{"formula": "thermal Al3Ti ALD with the precursor TiI4 pulsed before the co-reactant AlH3(N(CH3)3) on aluminum-terminated Al3Ti(110)", "case": "doses: 10 Pa for 2 s then 100 Pa for 10 s, with 5 s purges", "xc": "a mean-field microkinetic model on optB88-vdW//rev-vdW-DF2 (worse than guessing on published processes)", "remark": "this model missed its lab check; some by-products' volatility is assumed; saturation is unsure, as dense layers rebuild the surface; the cycles deposit an excess of the co-reactant's metal, off the film's composition, with solid AlN favoured; the amount may depend on the film's assumed reach; the co-reactant alone keeps depositing its own metal; not yet steady", "net Al deposition per ALD cycle at 300 °C [atoms/nm²]": 21000}
{"formula": "thermal ALD of CuAl2 on Al/Cu-terminated θ-CuAl2(101) from Cu(hfac)2, then Al(CH3)2Cl, then H2", "case": "doses: 10 Pa for 2 s then 100 Pa for 10 s then 100 Pa for 10 s, with 5 s purges, hfac: hexafluoroacetylacetonate", "xc": "a mean-field microkinetic model on optB88-vdW//rev-vdW-DF2 (worse than guessing on published processes)", "remark": "this model missed its lab check; the precursor already loosens a ligand as it lands; the model has no sink for the precursor's carbon, so any that stays limits growth; some by-products' volatility is assumed; saturation is unsure, as dense layers rebuild the surface; no growth of CuAl2, with solid C favoured; that may be false, as this functional puts deposition too far uphill", "net Al deposition per ALD cycle at 300 °C [atoms/nm²]": 0.00, "net Cu deposition per ALD cycle at 300 °C [atoms/nm²]": 0.00}
{"formula": "thermal atomic layer deposition of Ni2Al3 on the aluminum-terminated (10-11) surface of Ni2Al3 from Ni(TMEDA)Cl2 followed by Al(C2H5)3", "case": "doses: 10 Pa for 2 s then 100 Pa for 10 s, with 5 s purges, tmeda: tetramethylethylenediamine", "xc": "a mean-field microkinetic model on optB88-vdW//rev-vdW-DF2 (worse than guessing on published processes)", "remark": "this model missed its lab check; the precursor already loosens a ligand as it lands; the model has no sink for the precursor's carbon, so any that stays limits growth; saturation is unsure, as dense layers rebuild the surface; self-limited growth, off the film's composition, with solid C favoured", "net Al deposition per ALD cycle at 100 °C [atoms/nm²]": 0.14, "net Ni deposition per ALD cycle at 100 °C [atoms/nm²]": 0.58}
{"formula": "thermal ALD of NiAl on Al-terminated NiAl(100) from Ni(tmeda)Cl2, then Al(N(CH3)2)3, then H2", "case": "doses: 10 Pa for 2 s then 100 Pa for 10 s then 100 Pa for 10 s, with 5 s purges, tmeda: tetramethylethylenediamine", "xc": "a mean-field microkinetic model on rev-vdW-DF2 (worse than guessing on published processes)", "remark": "this model missed its lab check; growth from the precursor alone may be false; the precursor already loosens a ligand as it lands; the model has no sink for the precursor's carbon, so any that stays limits growth; saturation is unsure, as dense layers rebuild the surface; by-products leave only because the model's crowding weakens their binding; self-limited growth, off the film's composition, with solid C favoured", "net Al deposition per ALD cycle at 100 °C [atoms/nm²]": 0.29, "net Ni deposition per ALD cycle at 100 °C [atoms/nm²]": 1.6}